| Formula | Symmetry | Method | Result |
|---|---|---|---|
| tetragonal Sr4Nb3O10 (strontium niobium oxide) | I4/mmm, tetragonal | r2SCAN meta-GGA | mean Bader charge (Sr) 1.61 e; mean Bader charge (Nb) 2.47 e; mean Bader charge (O) -1.39 e |
| orthorhombic MnRhP (manganese rhodium phosphide) | Pnma, orthorhombic | r2SCAN meta-GGA | mean Bader charge (Mn) 0.95 e; mean Bader charge (Rh) -0.39 e; mean Bader charge (P) -0.56 e |
| YbYAgS3 | C2/m | r2SCAN meta-GGA | mean Bader charge (Ag) 0.34 e; mean Bader charge (Yb) 1.61 e; mean Bader charge (Y) 1.98 e; mean Bader charge (S) -1.31 e |
| trigonal Mo3Se2S4 | P3m1, trigonal | r²SCAN+rVV10 | mean Bader charge (Mo) 1.23 e; mean Bader charge (Se) -0.51 e; mean Bader charge (S) -0.67 e |
| Rh2Cm5O12 | C2/m | r2SCAN meta-GGA | mean Bader charge (Rh) 1.62 e; mean Bader charge (Cm) 2.17 e; mean Bader charge (O) -1.18 e |
| Hf2NbCo2 | Immm | r2SCAN meta-GGA | mean Bader charge (Hf) 1.38 e; mean Bader charge (Nb) 0.26 e; mean Bader charge (Co) -1.52 e |
| orthorhombic TlEr2Cu3S5 (thallium erbium copper sulfide) | Cmcm, orthorhombic | r2SCAN meta-GGA | mean Bader charge (Tl) 0.67 e; mean Bader charge (Er) 1.91 e; mean Bader charge (Cu) 0.47 e; mean Bader charge (S) -1.18 e |
| Ti2CSe | P63/mmc | r2SCAN meta-GGA | mean Bader charge (Ti) 1.61 e; mean Bader charge (C) -2.06 e; mean Bader charge (Se) -1.17 e |
| orthorhombic SrFe5P3 (strontium iron phosphide) | Cmcm, orthorhombic | r2SCAN meta-GGA | mean Bader charge (Sr) 1.37 e; mean Bader charge (Fe) 0.40 e; mean Bader charge (P) -1.12 e |
| NaPbLaCl6 | P-31c | r²SCAN+rVV10 | mean Bader charge (Na) 0.88 e; mean Bader charge (Pb) 1.38 e; mean Bader charge (La) 2.13 e; mean Bader charge (Cl) -0.73 e |
| cubic Fr2TlAuCl6 (francium thallium gold chloride) | Fm-3m, cubic | r²SCAN+rVV10 | mean Bader charge (Fr) 0.89 e; mean Bader charge (Tl) 1.12 e; mean Bader charge (Au) 0.65 e; mean Bader charge (Cl) -0.59 e |
| orthorhombic Ni-Ag-In compound NiAgIn | Cmcm, orthorhombic | r2SCAN meta-GGA | mean Bader charge (Ni) -0.26 e; mean Bader charge (Ag) -0.15 e; mean Bader charge (In) 0.41 e |
| orthorhombic Ca-Y-Zn compound Ca5YZn6 | Cmmm, orthorhombic | r2SCAN meta-GGA | mean Bader charge (Ca) 1.29 e; mean Bader charge (Y) 1.45 e; mean Bader charge (Zn) -1.32 e |
| rhombohedral Ca-Y-Ni compound CaY3Ni14 | R3m, rhombohedral | r2SCAN meta-GGA | mean Bader charge (Ca) 1.23 e; mean Bader charge (Y) 1.66 e; mean Bader charge (Ni) -0.44 e |
| ScNbCu | P4/nmm | r2SCAN meta-GGA | mean Bader charge (Sc) 1.40 e; mean Bader charge (Nb) -0.51 e; mean Bader charge (Cu) -0.89 e |
| orthorhombic ZrMn2GeC | Cmcm, orthorhombic | r2SCAN meta-GGA | mean Bader charge (Zr) 1.87 e; mean Bader charge (Mn) 0.44 e; mean Bader charge (Ge) -0.95 e; mean Bader charge (C) -1.81 e |